We ran ωB97M-V//ωB97X-D3(BJ) on gaseous RhOF⁻ (anion of: fluorooxorhodium) and found that its ground state multiplicity M is 4.
When gaseous Sb(OMe)⁻ (anion of: methoxoantimony) is calculated with ωB97M-V//ωB97X-D3(BJ), the ground state multiplicity M is 2.
We ran ωB97M-V//ωB97X-D3(BJ) on gaseous IrF6⁻ (anion of: iridium hexafluoride) and found that its ground state multiplicity M is 3.
We ran ωB97M-V//ωB97X-D3(BJ) on gaseous NiFCl⁻ (anion of: chlorofluoronickel) and found that its ground state multiplicity M is 2.
When gaseous NiH(acac)⁻ (anion of: (acetylacetonato)hydridonickel) is calculated with ωB97M-V//ωB97X-D3(BJ), the ground state multiplicity M is 2.
We ran ωB97M-V//PBE0-D3(BJ) on gaseous CoHF and found that its electronic ground-state spin multiplicity is 4.
We ran ωB97M-V//ωB97X-D3(BJ) on gaseous Sn(NEtMe)3⁺ (cation of: tris(ethylmethylamido)tin) (remark: the ion is at best metastable) and found that its ground state multiplicity M is 1.
When gaseous YF⁻ (anion of: yttrium monofluoride) is calculated with ωB97M-V//ωB97X-D3(BJ) (remark: more diffuse functions might bind the anion more), the ground state multiplicity M is 2.
We ran ωB97M-V//ωB97X-D3(BJ) on gaseous WF⁺ (cation of: tungsten monofluoride) and found that its ground state multiplicity M is 5.
When gaseous RuHF2⁺ (cation of: difluorohydridoruthenium) is calculated with ωB97M-V//ωB97X-D3(BJ), the ground state multiplicity M is 3.
We ran ωB97M-V//ωB97X-D3(BJ) on gaseous Zr(SH)2 (name: bis(sulfanyl)zirconium) (remark: a ground state's spin is unsure) and found that its ground state multiplicity M is 3.
When gaseous Nb(CH3C(CH2)(CH3)N)(N(CH3)2)3 is calculated with ωB97M-V//ωB97X-D3(BJ), the multiplicity of the most stable spin state is 2.
When gaseous CrO2Br⁻ (anion of: bromodioxochromium) is calculated with ωB97M-V//ωB97X-D3(BJ), the ground state multiplicity M is 3.
We ran ωB97M-V//ωB97X-D3(BJ) on gaseous SF4Cl⁺ (cation of: chlorotetrafluorosulfur) and found that its ground state multiplicity M is 1.
We ran ωB97M-V//PBE0-D3(BJ) on gaseous Cu(OAc)2 and found that its electronic ground-state spin multiplicity is 2.
When gaseous CoF2⁻ (anion of: cobalt difluoride) is calculated with ωB97M-V//ωB97X-D3(BJ), the ground state multiplicity M is 3.